Calculated properties

According to LDA, bcc iron (Im-3m) (+2% biaxial strain in the (110) plane) (remark: doubtful) has an E_strain of 11.29 meV/atom.

At the r2SCAN level, trigonal MgTiF6 (magnesium hexafluorotitanate) (P-31c) (-1.5% uniaxial strain along [0001]) shows an E_strain of 1.062 meV/atom and a σ (uniaxial, tension positive) of -1.561 GPa.

According to SevenNet-0 (machine-learned potential), Cu7Sb (Fm-3m) has a Voigt–Reuss–Hill shear modulus of 30.77 GPa, a polycrystalline Young's modulus (Hill) of 85.14 GPa, a C11 of 146.6 GPa, a C12 of 109.5 GPa, a C44 of 43.22 GPa and a Poisson's ratio (Voigt–Reuss–Hill average) of 0.384.

At the r2SCAN level, hexagonal CeZnIn (P6_3/mmc) (+1.5% biaxial strain in the (11-20) plane) (remark: doubtful: it relaxed to a cell whose proportions differ from the given one's by over 8%) shows an average volume per atom of 24.5 Å³/atom.

According to PBEsol, trigonal MgZn5S4Se2 (P3m1) has a theoretical Eg of 1.57 eV.

According to r2SCAN, Cs2Ba2AsSb (P4mm) has a ΔHf of -0.96 eV/atom.

At the PET-OMat-S (machine-learned potential) level, tetragonal FeIrPt6 (I4/mmm) (-1% biaxial strain in the (001) plane) shows an average volume per atom of 14.9 Å³/atom.

According to HSE06, rock-salt CaS (Fm-3m) has a theoretical minimum vertical band gap of 4.338 eV. When CaS (Fm-3m) is measured, the smallest direct gap is 5.34 eV (NaCl type, single crystal, 2 K, direct gap at X point).

According to HSE06, orthorhombic NaHCl2 (Pnnm) (+4.5% uniaxial strain along [010]) has a theoretical minimum vertical band gap of 6.801 eV, a hole conductivity effective mass (directional harmonic mean) of 1.465 m_e, an E_strain of 2.446 meV/atom and a σ (uniaxial, tension positive) of 0.823 GPa.

According to PBEsol, tetragonal TiPt2Al (P4/mmm) has a bulk modulus K of 212 GPa.

According to HSE06, tetragonal Sr2CuPd3P4 (P-4m2) (+3% biaxial strain in the (001) plane) (remark: doubtful) has a density of states N(E) averaged over approximately EF ± 0.2 eV of 0.350 states/eV per atom.

At the EAM (force field) level, NiW8 (I4/mmm) shows a lowest Γ-point phonon frequency excluding acoustic modes (imaginary reported as negative) of 107.2 cm⁻¹.

At the r2SCAN level, ZrWMn4 (F-43m) shows a theoretical density of 10.49 g/cm³, a mean NN distance of 2.533 angstrom, a cell length a of 6.792 angstrom and a ⟨d⟩ from the Zr site to its 16 NNs of 2.846 angstrom.

At the r²SCAN+SOC level, cubic PbNbS3 (Pm-3m) shows a ΔHf of -0.69 eV/atom.

At the mTASK level, wolframite-type magnesium tungsten oxide (+1% biaxial strain in the (001) plane) (remark: doubtful) shows a hole conductivity effective mass (directional harmonic mean) of 2.615 m_e.

According to r2SCAN, trigonal CsHgInCl6 (P312) has a ΔHf of -1.39 eV/atom.

At the LDA level, orthorhombic Fe2Co3PtNi2 (Pmm2) shows a density of states N(E) averaged over approximately EF ± 0.2 eV of 0.986 states/eV per atom, a spin polarization P close to the Fermi level of -49.95 % and a largest atomic spin magnetic moment of 2.664 μ_B.

At the PET-OMat-S (machine-learned potential) level, HgMg5Se4Te2 (P3m1) shows a C44 of 11.73 GPa, a Poisson's ratio (Voigt–Reuss–Hill average) of 0.351, a longitudinal acoustic velocity (polycrystalline average) of 3.720 km/s, a speed of sound (shear waves, polycrystal) of 1.784 km/s and a ΘD (elastic) of 192.3 K.

According to r2SCAN, BaPbSn2O6 (Amm2) (+0.5% biaxial strain in the (001) plane) has a maximum first-shell Ba–neighbour separation r_max of 3.107 angstrom and a strain component in the direction normal to (001) of -0.398 %.

At the PET-OMAD-S (machine-learned potential) level, monoclinic Ta2ZrTiSi4 (Pm) shows a Voigt–Reuss–Hill shear modulus of 100.2 GPa, a polycrystalline Young's modulus (Hill) of 250.0 GPa, a Poisson's ratio (Voigt–Reuss–Hill average) of 0.248, a longitudinal acoustic velocity (polycrystalline average) of 6.008 km/s, a speed of sound (shear waves, polycrystal) of 3.478 km/s and a ΘD (elastic) of 462.2 K.

At the MS0 level, cubic YSe (yttrium monoselenide) (Pm-3m) shows a density of states N(E) averaged over approximately EF ± 0.2 eV of 0.937 states/eV per atom and an average Fermi velocity of 3.943 10⁵ m/s.

At the GW (G0W0@HSE06) level, sphalerite-type cadmium selenide (+2.4% biaxial strain in the (110) plane, other dimensions held) shows a theoretical Eg of 1.64 eV. Experimentally, unstrained CdSe (sphalerite, F-43m) has a band gap of 1.7 eV (300 K, direct).

According to AM05, cubic Cs2AgRhCl6 (Fm-3m) (remark: doubtful: it includes the strain energy of another functional's geometry) has a ΔHf of -1.11 eV/atom.

At the r²SCAN+D3(BJ) level, monoclinic RbVOBr4 (C2) (remark: doubtful) shows an electron effective mass of 3.25 m_e.

According to rSCAN, trigonal AcFeO6Cl (P312) (remark: doubtful: it includes the strain energy of another functional's geometry) has a ΔHf of -1.19 eV/atom.

At the PBEsol level, W2Fe6SiGe3 (I4mm) shows a density of states N(E) averaged over approximately EF ± 0.4 eV of 0.665 states/eV per atom.

According to r²SCAN+SOC, trigonal Sr2In6Ga (P-3m1) (remark: doubtful) has a density of states N(E) averaged over approximately EF ± 0.2 eV of 0.370 states/eV per atom.

At the PBEsol level, Na (Im-3m) shows a density of states N(E) averaged over approximately EF ± 0.2 eV of 0.451 states/eV per atom, an average Fermi velocity of 10.89 10⁵ m/s, a Voigt–Reuss–Hill shear modulus of 2.85 GPa, a polycrystalline Young's modulus (Hill) of 7.62 GPa, a C11 of 8.79 GPa and a C12 of 7.38 GPa. When it is measured, the shear modulus is 2.53 GPa (bcc, 298 K), the Young's modulus is 6.8 GPa (bcc, 298 K), the C11 is 7.3 GPa (cubic, single crystal, 298 K, adiabatic) and the C12 is 6.2 GPa (single crystal, 298 K, adiabatic).

According to r2SCAN, trigonal Zn3STe2 (P3m1) (-0.5% uniaxial strain along [1-100]) has an average volume per atom of 25.4 Å³/atom.

At the MACE-MPA-0 (machine-learned potential) level, tetragonal VFeCoGa (P4_222) shows a speed of sound (shear waves, polycrystal) of 3.236 km/s and a ΘD (elastic) of 472.6 K.

According to LDA, monoclinic C6H2F4 (tetrafluorobenzene) (P2_1/c) has an electron effective mass of 2.14 m_e.

According to M06-SX, AgAuSn (F-43m) has a density of states N(E) averaged over approximately EF ± 0.2 eV of 0.304 states/eV per atom and an average Fermi velocity of 13.83 10⁵ m/s.